GGA-PBE run on MoNi2Si6 in P-3m1, #164, P = 5 GPa finished: density of states within about 0.2 eV of the Fermi energy = 0.281 states/eV per atom
r²SCAN run on Mg2FeB6 in C2/m, #12 finished: density of states within about 0.2 eV of the Fermi energy = 0.277 states/eV per atom, spin polarization near the Fermi level = -11.06 %, maximum atom-resolved spin moment = 2.792 μB
GGA-PBE run on aluminum phosphide in P-6m2, #187 finished: density of states within about 0.2 eV of the Fermi energy = 0.310 states/eV per atom, avg. Fermi velocity v_F = 11.27 10⁵ m/s, total energy per atom referenced to the wurtzite (B4) structure = 484.0 meV/atom
r²SCAN+rVV10 run on Sn3SiC2 in P3m1, #156, biaxially strained by +1.2% in the (0001) plane finished: density of states within about 0.2 eV of the Fermi energy = 0.277 states/eV per atom, energy relative to the unstrained structure = 4.110 meV/atom, average in-plane stress (tensile positive) = 2.777 GPa